Simulation summary

DFT (r2SCAN) run on α-Ti [P6₃/mmc, no. 194], migration of the Ni(Ti)–V(Ti) pair, path: the lowest for long-range travel within one plane (remark: a rival form or path lies close; the same calculation in PBEsol missed its lab check) finished: lowest eigenvalue of the saddle-point elastic dipole tensor relative to the orientation-averaged ground state (positive for lattice expansion) = -1.7 eV, middle eigenvalue of ΔP = P_saddle − ⟨P_ground state⟩, with ⟨ ⟩ the average over orientations (positive for lattice expansion) = 0.3 eV, highest principal value of the activation elastic dipole tensor (saddle point minus orientation-averaged ground state, positive for expansion) = 3.9 eV